Co at the [1-100](11-21) STGB in hcp Ru (tilt axis [1-100], boundary plane (11-21)), Ru-site substitution at the loosest site, GB area per solute 0.84 nm² / DFT (r2SCAN) (remark: this method missed its lab check) / dopant or impurity segregation energy, bulk Ru substitutional site as zero (negative if trapped) -0.38 eV
Al segregant at the N-terminated Ru(0001)/TiN(111) coincidence interface, on the highest-compression Ru site, 1 solute per 1.01 nm², 16:13 surface-cell ratio, 13.9° in-plane rotation, TiN under 0.3% and 0.3% strain / DFT (r2SCAN) (remark: not checked against measurements; an idealized interface, with no sites tried inside the TiN) / dopant or impurity segregation energy, bulk Ru substitutional site as zero (negative if trapped) -0.77 eV
S at the coincidence interface of Ru(0001) with β-Si3N4(0001), one solute atom per 1.58 nm², matched at 25:3 surface cells, rotated by 30°, Si3N4 strained by 2.6% and 2.6% / RPBE (remark: not checked against measurements; an idealized interface, with no sites tried inside the Si3N4) / impurity segregation energy from substitutional solution in bulk ruthenium, energetically most favourable site (negative if bound) -2.42 eV
Mn at the coincidence boundary between Ru (0001) and trigonal α-quartz SiO2 (0001) terminated by O, one impurity atom per 0.82 nm², near-coincidence match of 13:4 surface cells, in-plane rotation 13.9°, misfit accommodated by straining SiO2 -0.9% and -0.9% / DFT (r2SCAN) (remark: not checked against measurements; an idealized interface, with no sites tried inside the SiO2) / impurity segregation energy from substitutional solution in bulk ruthenium, energetically most favourable site (negative if bound) -1.59 eV
P at the coincidence interface of Ru(0001) with bcc Ta(110), substituting on the most open Ru site, one solute atom per 0.76 nm², matched at 6:5 surface cells, rotated by 19.5°, Ta strained by 0.2% and -1.8% / DFT (r2SCAN) (remark: not checked against measurements; an idealized interface, with no sites tried inside the Ta) / dopant or impurity segregation energy, bulk Ru substitutional site as zero (negative if trapped) -1.22 eV